First-principles data

Se4Sn2Te2Ti in C2/m, #12 was studied in r2SCAN+D3(BJ) (remark: without LO-TO splitting), where its highest phonon wavenumber at q = 0 (without LO–TO splitting) equals 253 cm-1.

Within hybrid DFT (HSE06), ZrNbGa2Sb2 in P4mm is found to have an enthalpy of formation of -0.43 eV per atom.

CuGeHf2 in P4/mmm, #123 was studied in DFT (PBEsol) (remark: without LO-TO splitting), where its highest phonon wavenumber at q = 0 (without LO–TO splitting) equals 214 cm-1.

Within optB88-vdW, C3GeSi4 in P-43m, #215 (-1.6% biaxial strain in the (001) plane) (remark: doubtful: the result may have an error that comes from the set-up or the analysis; without LO-TO splitting) is found to have a highest phonon wavenumber at q = 0 (without LO–TO splitting) of 685 cm-1.

As4Hg2PbSn in I-42m, #121 was studied in DFT (r2SCAN), where its enthalpy of formation equals 0.02 eV per atom.

Within GW (G₀W₀@r2SCAN), Ba2GaO6Sb in Fm-3m, #225 is found to have a theoretical lowest direct bandgap of 2.243 eV.

Within HISS, InGaSe2I2 in Cm (+1.5% biaxial strain in the (010) plane, other dimensions held) is found to have a theoretical lowest direct bandgap of 2.456 eV.

ZrMo2N3 in P4/nmm was studied in WC, where its electronic DOS in a window of about ±0.4 eV centered on the Fermi energy equals 0.538 states/eV per atom.